Computed values

A Ga atom (bonded to 4 O; 3.13 Å from the defect) at interstitial H (charge -1; as H on metal; nearest metals Ga at 1.6 Å, Ga at 2.6 Å, In at 2.7 Å, Zn at 2.9 Å and Ga at 3.0 Å) in amorphous InGaZnO4 was studied in LAK on r2SCAN geometries (remark: such values missed their lab check; a learned potential made the glass; usually not the lowest form at this charge), where its quadrupole coupling C_Q of ⁷¹Ga equals 20.5 MHz.